Calculated properties

Na6Pd3TeS5 in Cm, No. 8 | rev-vdW-DF2 | magnetization M: 0.0 μ_B/atom
Hf7C5Cl4 in P-3m1 | r2SCAN | magnetization M: 0.0 μ_B/atom